Calculated properties

Cs3CuAu2Zr3N6 (C222)
functional: PBEsol
remark: doubtful: the cell and its end members may not have kept one structure
mixing energy relative to CsCuZrN$_2$ and CsAuZrN$_2$ in the P$\bar{4}$m2 structure: -7.317 meV/atom